DFT results

near-interface oxygen vacancy in a-Y2O3/a-SiO2, site in the amorphous Y2O3 film, 1.7 Å off interface 1, CN = 4 (Y); r²SCAN (remark: one site in one model; a metastable level in HSE06; the glass itself may hold the carrier; not converged with the cell's size; a lower structure may be missing; the same calculation in HSE06 missed its lab check); (+2/+1) charge transition level above the VBM of amorphous Y2O3 3.56 eV